Relaxed structures from a DFT study of C on Si's site at the C core of the basal 90° Shockley partial in SiC (P63mc)

They can include metastable forms and reference structures, such as a clean host or a free molecule. Learned potentials proposed many of the starting structures, and made any amorphous part.

The defect in the dipole's cell (C449Si447, charge +2), relaxed in r2SCAN:
896
Lattice="19.5527 -20.1928 -1.5565 17.7566 20.1928 1.5522 0 0 12.3107" pbc="T T T"
C 10.74 -2.999 -0.187
C 8.901 -5.488 -0.067
Si 10.659 -4.856 -0.055
C 17.574 -17.964 -0.012
Si 19.372 -17.338 -0.007
C 19.452 -15.448 -0.009
Si 15.941 -14.788 -0.011
Si 21.244 -14.822 -0.011
C 15.968 -12.901 -0.011
C 21.281 -12.921 -0.013
Si 14.206 -12.267 -0.011
Si 19.511 -12.285 -0.011
Si 24.852 -12.314 -0.02
C 14.203 -10.397 -0.012
C 19.518 -10.394 -0.011
C 24.864 -10.401 -0.015
Si 12.428 -9.783 -0.013
Si 17.74 -9.761 -0.011
Si 23.082 -9.759 -0.012
Si 28.432 -9.77 -0.017
C 12.409 -7.913 -0.018
C 17.717 -7.869 -0.01
C 23.074 -7.846 -0.009
C 28.441 -7.836 -0.01
Si 8.888 -7.34 -0.036
Si 14.162 -7.267 -0.017
Si 19.486 -7.24 -0.009
Si 24.856 -7.206 -0.009
Si 30.234 -7.216 -0.017
C 14.114 -5.385 -0.018
C 19.432 -5.349 -0.008
C 24.828 -5.289 -0.004
C 30.259 -5.292 -0.021
Si 5.413 -4.81 -0.02
Si 15.86 -4.743 -0.012
Si 21.196 -4.709 -0.009
Si 32.082 -4.698 -0.011
Si 26.617 -4.632 0.027
C 5.496 -2.925 -0.016
C 15.734 -2.854 -0.017
C 21.083 -2.811 -0.011
C 32.16 -2.787 -0.015
Si 3.796 -2.237 0.013
Si 13.933 -2.246 -0.013
Si 19.257 -2.199 -0.006
Si 24.651 -2.132 0.011
Si 30.376 -2.123 -0.028
C 13.793 -0.365 0.028
C 19.061 -0.312 -0.002
C 36 -0.304 -0.002
C 26.567 -2.688 0.082
C 4.058 -0.345 0.071
Si 5.941 0.244 0.124
Si 11.993 0.17 0.051
Si 27.195 0.551 0.338
Si 9.422 0.183 1.185
C 8.113 -3.024 1.344
Si 25.059 0.54 1.43
C 8.969 2.079 1.402
C 20.229 -17.98 1.534
C 22.118 -15.466 1.529
C 16.803 -15.43 1.528
Si 23.921 -14.853 1.521
Si 18.585 -14.804 1.528
C 13.324 -12.879 1.528
C 18.62 -12.91 1.527
C 23.952 -12.941 1.521
Si 16.856 -12.275 1.527
Si 22.178 -12.296 1.525
C 11.548 -10.405 1.526
C 16.856 -10.393 1.527
C 22.189 -10.395 1.527
C 27.539 -10.414 1.522
Si 9.772 -9.798 1.523
Si 15.081 -9.766 1.525
Si 20.406 -9.761 1.528
Si 25.759 -9.761 1.524
C 9.764 -7.935 1.51
C 15.057 -7.883 1.522
C 20.388 -7.86 1.53
C 25.76 -7.836 1.529
Si 11.524 -7.308 1.52
Si 16.818 -7.25 1.527
Si 22.164 -7.229 1.53
Si 27.547 -7.199 1.533
C 6.265 -5.45 1.515
C 11.501 -5.44 1.516
C 16.764 -5.365 1.528
C 22.116 -5.331 1.531
C 27.555 -5.272 1.544
Si 8.041 -4.872 1.454
Si 13.238 -4.776 1.529
Si 18.518 -4.725 1.53
Si 23.888 -4.684 1.533
Si 29.382 -4.668 1.532
C 2.892 -2.869 1.543
C 13.167 -2.891 1.544
C 18.399 -2.831 1.529
C 23.778 -2.783 1.533
C 29.45 -2.762 1.532
Si 6.398 -2.358 1.517
Si 11.403 -2.312 1.481
Si 16.587 -2.216 1.532
Si 21.935 -2.18 1.532
Si 33.114 -2.181 1.53
C 21.704 -0.294 1.529
C 33.344 -0.283 1.51
Si 19.893 0.331 1.539
Si 35.163 0.341 1.531
Si 29.932 0.408 1.513
C 14.382 2.174 1.547
C 19.729 2.221 1.542
Si 10.753 2.734 1.504
Si 5.183 2.795 1.544
Si 16.152 2.821 1.544
Si 21.466 2.872 1.541
Si 31.862 2.904 1.543
C 10.69 4.643 1.525
C 5.248 4.695 1.535
C 16.068 4.71 1.542
C 21.398 4.752 1.544
C 31.92 4.783 1.543
Si 7.057 5.302 1.507
Si 12.468 5.306 1.537
Si 17.836 5.356 1.542
Si 23.144 5.411 1.549
Si 28.427 5.468 1.547
C 7.076 7.225 1.526
C 12.443 7.219 1.539
C 17.798 7.25 1.543
C 23.12 7.286 1.546
C 28.426 7.326 1.542
Si 10.654 7.845 1.536
Si 16.011 7.867 1.542
Si 21.341 7.892 1.544
Si 26.651 7.924 1.547
C 10.657 9.767 1.541
C 16.007 9.763 1.543
C 21.33 9.768 1.542
C 26.644 9.78 1.538
Si 14.229 10.397 1.543
Si 19.558 10.398 1.543
Si 24.869 10.391 1.54
C 14.251 12.307 1.546
C 19.573 12.288 1.545
C 24.87 12.258 1.535
Si 16.041 12.927 1.547
Si 21.349 12.901 1.542
C 16.096 14.824 1.55
C 21.392 14.783 1.544
Si 27.654 -2.113 1.595
C 11.163 -0.432 1.59
C 1.343 -0.317 1.552
C 16.394 -0.331 1.557
Si 3.157 0.303 1.568
Si 14.57 0.284 1.584
C 3.352 2.194 1.552
C 30.084 2.292 1.554
C 24.919 2.381 1.552
Si 26.665 3.004 1.594
C 26.666 4.849 1.57
Si 17.894 15.449 1.55
C 18.004 17.348 1.557
Si 16.255 17.992 1.554
C 28.154 -0.244 1.7
C 6.755 -0.523 1.757
C 8.287 -0.528 2.468
Si 8.82 -2.355 2.903
Si 8.882 -7.334 3.046
C 8.879 -5.477 3.021
Si 10.616 -4.826 3.045
C 10.582 -2.936 3.033
Si 24.679 -2.132 3.044
C 30.781 -0.252 3.02
C 24.411 -0.243 3.004
Si 7.944 2.71 2.967
C 7.955 4.634 3.022
C 17.571 -17.963 3.067
Si 19.369 -17.338 3.07
C 19.45 -15.447 3.067
Si 15.95 -14.775 3.068
Si 21.242 -14.821 3.066
C 15.974 -12.893 3.067
C 21.28 -12.92 3.064
Si 14.208 -12.267 3.068
Si 19.51 -12.285 3.066
Si 24.855 -12.316 3.057
C 14.204 -10.396 3.066
C 19.517 -10.393 3.067
C 24.865 -10.402 3.063
Si 12.429 -9.783 3.063
Si 17.739 -9.762 3.067
Si 23.083 -9.759 3.066
Si 28.432 -9.769 3.063
C 12.412 -7.914 3.056
C 17.714 -7.869 3.067
C 23.074 -7.846 3.068
C 28.441 -7.836 3.072
Si 14.168 -7.275 3.062
Si 19.484 -7.24 3.068
Si 24.856 -7.207 3.068
Si 30.234 -7.216 3.075
C 14.128 -5.4 3.063
C 19.429 -5.349 3.07
C 24.829 -5.291 3.069
C 30.26 -5.293 3.083
Si 5.417 -4.815 3.065
Si 15.868 -4.742 3.07
Si 21.193 -4.711 3.07
Si 32.086 -4.704 3.074
Si 26.618 -4.634 3.072
C 5.514 -2.938 3.069
C 15.765 -2.85 3.077
C 21.077 -2.814 3.07
C 32.175 -2.8 3.079
C 26.571 -2.692 3.072
Si 3.798 -2.248 3.079
Si 13.974 -2.244 3.086
Si 19.254 -2.201 3.072
Si 30.402 -2.13 3.071
C 3.976 -0.35 3.111
C 13.702 -0.366 3.14
C 19.056 -0.315 3.074
C 35.997 -0.302 3.078
Si 5.772 0.238 3.146
Si 0.508 0.323 3.095
Si 17.247 0.311 3.086
Si 22.544 0.365 3.052
Si 32.559 0.373 3.059
C 6.069 2.128 3.066
C 11.663 2.112 3.08
C 17.073 2.203 3.081
C 22.357 2.248 3.08
C 32.704 2.259 3.078
C 27.527 2.375 3.142
Si 2.489 2.831 3.094
Si 13.453 2.778 3.087
Si 18.824 2.845 3.079
Si 24.068 2.938 3.101
Si 34.488 2.878 3.078
Si 29.28 3.006 3.088
C 13.377 4.677 3.079
C 18.742 4.73 3.08
C 24.032 4.803 3.098
C 29.299 4.851 3.082
Si 9.761 5.268 3.061
Si 15.156 5.333 3.082
Si 20.498 5.378 3.082
Si 31.071 5.444 3.081
Si 25.781 5.454 3.104
C 9.758 7.2 3.073
C 15.122 7.236 3.082
C 20.464 7.264 3.082
C 25.771 7.315 3.089
Si 7.978 7.855 3.068
Si 13.332 7.854 3.08
Si 18.682 7.88 3.081
Si 23.993 7.911 3.084
Si 29.31 7.928 3.082
C 13.332 9.763 3.082
C 18.673 9.766 3.082
C 23.984 9.774 3.079
Si 11.553 10.411 3.08
Si 16.898 10.398 3.082
Si 22.212 10.395 3.081
C 11.568 12.339 3.084
C 16.919 12.297 3.084
C 22.22 12.274 3.08
Si 13.367 12.945 3.084
Si 18.701 12.918 3.084
Si 23.994 12.875 3.073
C 18.755 14.809 3.087
C 13.41 14.85 3.086
Si 20.543 15.429 3.086
Si 15.223 15.463 3.088
C 15.325 17.367 3.091
Si 18.915 17.979 3.097
Si 11.823 0.213 3.184
Si 27.852 0.574 3.415
Si 8.347 0.212 4.292
C 8.072 -3.004 4.501
Si 29.992 0.545 4.502
C 8.799 2.078 4.5
C 20.227 -17.978 4.608
Si 22.039 -17.359 4.611
C 22.117 -15.464 4.603
C 16.802 -15.431 4.606
Si 23.92 -14.851 4.596
Si 18.585 -14.805 4.607
C 13.322 -12.883 4.607
C 18.62 -12.91 4.606
C 23.952 -12.94 4.596
Si 16.856 -12.275 4.607
Si 22.177 -12.296 4.602
C 11.549 -10.402 4.603
C 16.856 -10.393 4.607
C 22.188 -10.394 4.604
C 27.538 -10.415 4.599
Si 9.772 -9.8 4.598
Si 15.081 -9.766 4.605
Si 20.406 -9.76 4.606
Si 25.759 -9.761 4.602
C 9.764 -7.939 4.585
C 15.057 -7.884 4.605
C 20.389 -7.858 4.607
C 25.759 -7.834 4.607
Si 11.525 -7.312 4.59
Si 16.818 -7.251 4.607
Si 22.166 -7.226 4.607
Si 27.542 -7.19 4.611
C 6.262 -5.459 4.598
C 11.503 -5.449 4.584
C 16.766 -5.367 4.61
C 22.122 -5.324 4.609
C 27.533 -5.249 4.622
Si 8.026 -4.865 4.559
Si 13.245 -4.793 4.605
Si 18.52 -4.725 4.611
Si 23.899 -4.677 4.607
Si 29.337 -4.62 4.609
C 2.903 -2.864 4.623
C 13.182 -2.915 4.615
C 18.408 -2.832 4.614
C 23.81 -2.767 4.601
C 29.334 -2.636 4.606
Si 11.417 -2.366 4.631
Si 6.39 -2.298 4.611
Si 16.606 -2.216 4.618
Si 21.944 -2.179 4.605
Si 33.126 -2.181 4.61
C 1.359 -0.317 4.643
C 16.409 -0.331 4.624
C 21.708 -0.294 4.588
C 33.35 -0.284 4.606
Si 14.596 0.287 4.64
Si 19.891 0.33 4.607
Si 35.161 0.341 4.617
Si 25.114 0.399 4.59
C 3.367 2.187 4.635
C 14.4 2.179 4.622
C 19.724 2.22 4.618
C 24.96 2.288 4.629
C 30.134 2.386 4.621
Si 10.685 2.678 4.596
Si 5.205 2.78 4.627
Si 16.161 2.824 4.62
Si 21.461 2.871 4.617
Si 31.895 2.945 4.62
C 10.657 4.613 4.608
C 5.256 4.685 4.615
C 16.073 4.713 4.619
C 21.395 4.752 4.621
C 26.664 4.837 4.645
C 31.937 4.81 4.62
Si 7.065 5.288 4.586
Si 12.453 5.29 4.615
Si 17.839 5.358 4.62
Si 23.139 5.422 4.626
Si 28.426 5.458 4.63
C 7.08 7.217 4.603
C 12.436 7.211 4.617
C 17.8 7.252 4.62
C 23.117 7.292 4.623
C 28.426 7.32 4.623
Si 10.652 7.846 4.613
Si 16.013 7.869 4.62
Si 21.338 7.895 4.621
Si 26.652 7.923 4.625
C 10.657 9.767 4.618
C 16.007 9.764 4.621
C 21.329 9.769 4.62
C 26.644 9.78 4.615
Si 14.23 10.4 4.62
Si 19.557 10.398 4.621
Si 24.868 10.391 4.617
C 14.251 12.31 4.623
C 19.573 12.288 4.622
C 24.867 12.258 4.612
Si 16.042 12.928 4.623
Si 21.349 12.901 4.62
C 16.096 14.825 4.626
C 21.394 14.782 4.622
Si 17.895 15.45 4.627
C 18.005 17.35 4.635
Si 16.255 17.992 4.632
Si 27.388 -2.084 4.662
C 6.601 -0.403 4.688
Si 3.185 0.297 4.669
Si 26.665 2.986 4.668
C 11.028 -0.538 4.834
C 26.896 -0.236 4.765
C 9.489 -0.554 5.515
Si 8.985 -2.382 5.982
C 17.574 -17.964 6.143
Si 19.372 -17.338 6.148
C 19.452 -15.448 6.146
Si 15.941 -14.787 6.145
Si 21.244 -14.822 6.144
C 15.968 -12.9 6.145
C 21.281 -12.92 6.142
Si 14.206 -12.265 6.144
Si 19.511 -12.285 6.144
Si 24.852 -12.314 6.135
C 14.202 -10.394 6.144
C 19.518 -10.393 6.144
C 24.864 -10.401 6.141
Si 12.427 -9.779 6.143
Si 17.739 -9.76 6.145
Si 23.082 -9.759 6.143
Si 28.432 -9.77 6.139
C 12.406 -7.905 6.14
C 17.715 -7.868 6.147
C 23.073 -7.845 6.146
C 28.441 -7.836 6.145
Si 8.883 -7.346 6.122
Si 14.166 -7.274 6.146
Si 19.484 -7.239 6.147
Si 24.855 -7.206 6.146
Si 30.234 -7.216 6.138
C 8.891 -5.499 6.096
C 14.125 -5.399 6.15
C 19.43 -5.348 6.15
C 30.259 -5.292 6.135
Si 10.644 -4.88 6.145
Si 5.418 -4.809 6.137
Si 21.195 -4.709 6.148
Si 32.082 -4.698 6.144
C 5.511 -2.923 6.146
C 21.081 -2.811 6.147
C 32.16 -2.787 6.14
Si 30.376 -2.123 6.128
C 24.271 -0.26 6.108
C 30.642 -0.224 6.084
Si 22.495 0.361 6.136
Si 32.508 0.377 6.129
C 11.691 2.114 6.141
Si 7.956 2.719 6.089
C 7.959 4.641 6.124
Si 9.761 5.274 6.144
Si 7.978 7.855 6.145
C 24.827 -5.289 6.151
Si 15.868 -4.744 6.151
Si 26.616 -4.632 6.182
C 10.661 -3.051 6.177
C 15.769 -2.854 6.159
C 26.566 -2.689 6.237
Si 13.984 -2.251 6.161
Si 3.805 -2.238 6.171
Si 19.254 -2.2 6.154
Si 24.65 -2.132 6.166
C 13.789 -0.366 6.182
C 4.06 -0.346 6.228
C 19.06 -0.313 6.155
C 36.001 -0.304 6.153
Si 11.994 0.222 6.225
Si 0.501 0.324 6.17
Si 17.24 0.31 6.168
C 6.1 2.138 6.184
C 17.07 2.202 6.163
C 22.351 2.249 6.153
C 32.696 2.258 6.156
C 27.516 2.359 6.218
Si 13.465 2.791 6.152
Si 18.823 2.843 6.159
Si 24.066 2.941 6.15
Si 34.485 2.875 6.159
Si 29.272 2.963 6.176
C 13.383 4.684 6.155
C 18.742 4.729 6.159
C 24.031 4.804 6.159
C 29.294 4.825 6.167
Si 15.159 5.336 6.156
Si 20.498 5.377 6.16
Si 31.065 5.436 6.16
Si 25.782 5.452 6.177
C 9.759 7.204 6.152
C 15.124 7.238 6.158
C 20.464 7.264 6.16
C 25.771 7.314 6.166
Si 13.333 7.854 6.155
Si 18.682 7.88 6.16
Si 23.993 7.91 6.162
Si 29.311 7.931 6.159
C 13.333 9.762 6.158
C 18.673 9.766 6.16
C 23.984 9.773 6.157
Si 11.555 10.407 6.158
Si 16.898 10.398 6.16
Si 22.211 10.394 6.159
C 11.574 12.328 6.162
C 16.919 12.298 6.162
C 22.219 12.273 6.158
Si 13.369 12.942 6.163
Si 18.702 12.919 6.162
Si 23.993 12.87 6.153
C 13.416 14.847 6.167
C 18.757 14.811 6.165
Si 20.546 15.431 6.165
Si 15.226 15.462 6.166
C 15.332 17.364 6.17
Si 18.921 17.979 6.176
Si 5.941 0.242 6.28
Si 27.195 0.552 6.493
Si 9.412 0.203 7.359
C 8.115 -3.02 7.549
Si 8.042 -4.87 7.622
Si 25.059 0.54 7.586
C 8.968 2.091 7.566
C 20.229 -17.979 7.689
C 22.118 -15.466 7.684
C 16.803 -15.43 7.683
Si 23.92 -14.852 7.676
Si 18.585 -14.804 7.683
C 13.324 -12.879 7.683
C 18.62 -12.909 7.682
C 23.952 -12.941 7.676
Si 16.856 -12.275 7.682
Si 22.178 -12.296 7.681
C 11.548 -10.406 7.681
C 16.856 -10.393 7.683
C 22.189 -10.394 7.682
C 27.539 -10.413 7.677
Si 9.772 -9.799 7.679
Si 15.081 -9.766 7.684
Si 20.406 -9.761 7.684
Si 25.759 -9.761 7.68
C 9.764 -7.936 7.668
C 15.057 -7.883 7.686
C 20.388 -7.86 7.685
C 25.76 -7.835 7.684
Si 11.525 -7.309 7.688
Si 16.818 -7.25 7.687
Si 22.164 -7.229 7.685
Si 27.547 -7.199 7.688
C 6.265 -5.449 7.675
C 11.503 -5.445 7.699
C 16.763 -5.365 7.693
C 22.116 -5.33 7.687
C 27.555 -5.272 7.699
Si 13.237 -4.776 7.688
Si 18.517 -4.725 7.691
Si 23.888 -4.683 7.688
Si 29.382 -4.668 7.687
C 2.893 -2.869 7.698
C 13.167 -2.89 7.698
C 18.398 -2.831 7.698
C 23.778 -2.783 7.689
C 29.45 -2.762 7.688
Si 6.4 -2.358 7.696
Si 11.403 -2.306 7.739
Si 16.585 -2.217 7.71
Si 21.935 -2.18 7.688
Si 33.114 -2.181 7.684
Si 27.654 -2.113 7.75
C 11.161 -0.426 7.746
C 1.345 -0.317 7.708
C 16.395 -0.331 7.716
C 21.704 -0.294 7.685
C 33.344 -0.283 7.665
Si 3.159 0.303 7.725
Si 14.573 0.284 7.737
Si 19.893 0.331 7.695
Si 35.163 0.341 7.686
Si 29.932 0.408 7.668
C 3.352 2.194 7.707
C 14.383 2.175 7.705
C 19.729 2.221 7.697
C 30.084 2.292 7.71
C 24.919 2.381 7.707
Si 10.754 2.742 7.674
Si 5.184 2.795 7.699
Si 16.153 2.821 7.701
Si 21.466 2.872 7.696
Si 31.862 2.905 7.698
Si 26.665 3.004 7.749
C 10.69 4.649 7.687
C 5.248 4.695 7.69
C 16.069 4.711 7.697
C 21.398 4.752 7.7
C 26.666 4.849 7.725
C 31.92 4.784 7.698
Si 7.057 5.303 7.663
Si 12.469 5.308 7.694
Si 17.836 5.356 7.698
Si 23.144 5.411 7.705
Si 28.427 5.468 7.702
C 7.077 7.226 7.681
C 12.444 7.221 7.695
C 17.799 7.251 7.698
C 23.12 7.286 7.702
C 28.426 7.327 7.697
Si 10.654 7.846 7.692
Si 16.011 7.867 7.698
Si 21.341 7.892 7.699
Si 26.651 7.925 7.702
C 10.657 9.767 7.696
C 16.007 9.763 7.699
C 21.33 9.768 7.698
C 26.644 9.782 7.694
Si 14.229 10.398 7.699
Si 19.558 10.398 7.699
Si 24.867 10.389 7.695
C 14.251 12.307 7.702
C 19.574 12.289 7.7
C 24.867 12.255 7.691
Si 16.042 12.927 7.702
Si 21.35 12.902 7.698
C 16.096 14.824 7.705
C 21.395 14.784 7.7
Si 17.895 15.449 7.705
C 18.005 17.348 7.711
Si 16.257 17.992 7.708
C 6.757 -0.521 7.918
C 28.153 -0.244 7.855
C 8.287 -0.521 8.632
Si 8.851 -2.339 9.108
Si 7.942 2.713 9.126
C 17.571 -17.963 9.222
Si 19.369 -17.338 9.225
C 19.45 -15.447 9.223
Si 15.951 -14.776 9.223
Si 21.242 -14.821 9.222
C 15.974 -12.895 9.223
C 21.28 -12.92 9.22
Si 14.209 -12.269 9.224
Si 19.51 -12.285 9.222
Si 24.854 -12.316 9.213
C 14.205 -10.4 9.222
C 19.517 -10.394 9.223
C 24.865 -10.402 9.219
Si 12.431 -9.789 9.219
Si 17.739 -9.762 9.223
Si 23.083 -9.759 9.221
Si 28.432 -9.769 9.219
C 12.416 -7.924 9.215
C 17.716 -7.87 9.224
C 23.074 -7.846 9.223
C 28.441 -7.836 9.228
Si 8.888 -7.328 9.203
Si 14.164 -7.268 9.225
Si 19.485 -7.241 9.225
Si 24.856 -7.207 9.223
Si 30.234 -7.216 9.23
C 8.89 -5.466 9.182
C 14.117 -5.385 9.232
C 19.431 -5.35 9.228
C 24.83 -5.291 9.224
C 30.26 -5.293 9.238
Si 5.413 -4.814 9.222
Si 10.63 -4.798 9.241
Si 15.858 -4.741 9.234
Si 21.194 -4.711 9.226
Si 32.086 -4.704 9.23
Si 26.619 -4.634 9.228
C 5.5 -2.937 9.231
C 21.079 -2.814 9.227
C 32.175 -2.8 9.235
C 26.572 -2.692 9.227
Si 3.791 -2.247 9.237
Si 19.256 -2.2 9.232
Si 24.68 -2.132 9.199
Si 30.402 -2.13 9.226
C 19.057 -0.314 9.231
C 30.781 -0.252 9.175
C 35.997 -0.302 9.233
C 24.411 -0.243 9.16
Si 17.249 0.314 9.242
Si 22.545 0.365 9.207
Si 32.559 0.374 9.214
C 6.068 2.13 9.223
C 17.075 2.205 9.237
C 22.358 2.249 9.236
C 32.704 2.259 9.234
Si 2.489 2.832 9.248
Si 13.449 2.768 9.247
Si 18.825 2.846 9.234
Si 34.488 2.878 9.233
Si 29.28 3.006 9.243
C 7.954 4.636 9.181
C 13.374 4.67 9.235
C 18.743 4.731 9.236
C 29.299 4.851 9.237
Si 9.759 5.27 9.219
Si 15.154 5.329 9.237
Si 20.499 5.378 9.237
Si 31.071 5.444 9.237
C 9.758 7.201 9.229
C 15.121 7.234 9.237
C 20.464 7.264 9.238
C 25.771 7.314 9.244
Si 7.978 7.856 9.224
Si 13.332 7.854 9.236
Si 18.682 7.88 9.237
Si 23.994 7.911 9.24
Si 29.311 7.928 9.237
C 13.332 9.763 9.238
C 18.673 9.766 9.237
C 23.984 9.774 9.235
Si 11.553 10.411 9.236
Si 16.898 10.398 9.238
Si 22.212 10.395 9.236
C 11.568 12.339 9.24
C 16.919 12.297 9.24
C 22.22 12.275 9.237
Si 13.367 12.945 9.24
Si 18.701 12.918 9.24
Si 23.994 12.875 9.23
C 18.755 14.809 9.243
C 13.41 14.85 9.241
Si 20.543 15.429 9.241
Si 15.223 15.464 9.243
C 15.325 17.367 9.245
C 15.727 -2.85 9.256
Si 13.918 -2.238 9.263
C 13.709 -0.362 9.291
C 3.978 -0.349 9.268
Si 5.777 0.241 9.306
Si 11.836 0.165 9.349
Si 0.507 0.323 9.25
C 11.658 2.085 9.252
C 27.527 2.375 9.297
Si 24.068 2.939 9.257
C 24.033 4.803 9.253
Si 25.781 5.454 9.259
Si 18.915 17.979 9.251
C 10.661 -2.875 9.392
Si 27.852 0.574 9.57
Si 8.365 0.205 10.446
C 9.765 -7.944 10.74
Si 11.527 -7.328 10.745
C 11.505 -5.479 10.736
Si 8.02 -4.864 10.711
C 8.05 -3.01 10.652
C 21.71 -0.294 10.743
Si 25.114 0.399 10.745
Si 29.992 0.545 10.657
C 8.795 2.075 10.658
Si 10.679 2.672 10.75
Si 7.064 5.289 10.742
C 20.226 -17.978 10.764
Si 22.038 -17.358 10.767
C 22.117 -15.464 10.759
C 16.802 -15.432 10.762
Si 23.919 -14.851 10.752
Si 18.585 -14.805 10.763
C 13.322 -12.885 10.762
C 18.62 -12.911 10.761
C 23.951 -12.94 10.752
Si 16.856 -12.275 10.762
Si 22.177 -12.296 10.758
C 11.549 -10.406 10.758
C 16.856 -10.393 10.762
C 22.189 -10.395 10.76
C 27.538 -10.415 10.754
Si 9.772 -9.803 10.754
Si 15.081 -9.766 10.761
Si 20.407 -9.76 10.761
Si 25.759 -9.761 10.758
C 15.057 -7.883 10.76
C 20.39 -7.859 10.763
C 25.759 -7.834 10.762
Si 16.819 -7.252 10.762
Si 22.167 -7.226 10.763
Si 27.542 -7.19 10.767
C 6.258 -5.461 10.754
C 16.765 -5.368 10.765
C 22.123 -5.325 10.764
C 27.533 -5.249 10.778
Si 13.2 -4.758 10.76
Si 18.518 -4.725 10.766
Si 23.9 -4.677 10.762
Si 29.338 -4.62 10.764
C 2.894 -2.863 10.778
C 12.965 -2.843 10.775
C 18.402 -2.832 10.769
C 23.812 -2.767 10.756
C 29.334 -2.637 10.761
C 11.401 -2.371 10.81
Si 6.38 -2.296 10.767
Si 16.596 -2.214 10.773
Si 21.948 -2.179 10.76
Si 33.126 -2.181 10.765
Si 27.388 -2.084 10.818
C 6.611 -0.402 10.849
C 1.357 -0.317 10.798
C 16.411 -0.329 10.779
C 33.349 -0.284 10.762
Si 3.184 0.299 10.824
Si 14.599 0.285 10.794
Si 19.893 0.332 10.763
Si 35.161 0.341 10.772
C 3.365 2.189 10.791
C 14.403 2.175 10.776
C 19.725 2.221 10.773
C 24.96 2.288 10.784
C 30.134 2.386 10.777
Si 5.203 2.781 10.783
Si 16.162 2.824 10.776
Si 21.462 2.872 10.773
Si 31.895 2.944 10.775
Si 26.665 2.986 10.823
C 10.655 4.609 10.764
C 5.255 4.686 10.77
C 16.072 4.711 10.774
C 21.396 4.753 10.776
C 26.664 4.837 10.8
C 31.937 4.81 10.775
Si 12.45 5.286 10.77
Si 17.838 5.357 10.775
Si 23.139 5.422 10.781
Si 28.426 5.457 10.785
C 7.079 7.218 10.759
C 12.435 7.208 10.772
C 17.8 7.251 10.776
C 23.117 7.293 10.779
C 28.426 7.32 10.778
Si 10.652 7.846 10.769
Si 16.012 7.867 10.775
Si 21.339 7.895 10.777
Si 26.652 7.923 10.78
C 10.657 9.767 10.773
C 16.007 9.763 10.776
C 21.329 9.769 10.775
C 26.644 9.778 10.771
Si 14.229 10.399 10.776
Si 19.557 10.398 10.776
Si 24.87 10.393 10.772
C 14.251 12.309 10.778
C 19.572 12.288 10.778
C 24.871 12.262 10.768
Si 16.041 12.928 10.779
Si 21.348 12.901 10.776
C 16.095 14.825 10.781
C 21.391 14.781 10.778
Si 17.894 15.45 10.782
C 18.004 17.35 10.789
Si 16.254 17.992 10.786
C 26.897 -0.236 10.92
C 11.083 -0.748 10.981
C 9.538 -0.599 11.625
Si 9.01 -2.392 12.085
C 30.642 -0.224 12.239
Si 7.953 2.717 12.243
C 24.271 -0.26 12.263
Si 0.5 0.325 12.325
Si 17.241 0.313 12.322
Si 22.496 0.361 12.291
Si 32.508 0.377 12.284
C 6.098 2.14 12.338
C 11.682 2.075 12.274
C 17.071 2.204 12.318
C 22.352 2.249 12.309
C 32.696 2.258 12.311
Si 13.46 2.774 12.302
Si 18.824 2.844 12.315
Si 24.066 2.941 12.306
Si 34.485 2.874 12.314
Si 29.272 2.962 12.331
C 7.958 4.639 12.279
C 13.377 4.673 12.309
C 18.742 4.729 12.314
C 24.031 4.803 12.314
C 29.293 4.825 12.323
Si 9.759 5.273 12.297
Si 15.156 5.331 12.311
Si 20.498 5.377 12.316
Si 31.065 5.435 12.316
Si 25.782 5.452 12.332
C 9.759 7.203 12.306
C 15.122 7.234 12.313
C 20.464 7.264 12.316
C 25.771 7.313 12.321
Si 7.978 7.855 12.301
Si 13.332 7.853 12.31
Si 18.682 7.88 12.315
Si 23.994 7.911 12.317
Si 29.311 7.929 12.315
C 13.333 9.761 12.313
C 18.672 9.766 12.315
C 23.985 9.775 12.312
Si 11.555 10.406 12.313
Si 16.898 10.397 12.315
Si 22.211 10.394 12.314
C 11.574 12.328 12.317
C 16.919 12.298 12.317
C 22.219 12.272 12.314
Si 13.369 12.942 12.319
Si 18.701 12.919 12.317
Si 23.993 12.87 12.308
C 13.416 14.847 12.322
C 18.755 14.81 12.32
Si 20.543 15.431 12.32
Si 15.226 15.462 12.322
C 15.331 17.364 12.325
Si 18.916 17.98 12.332
C 27.516 2.358 12.373
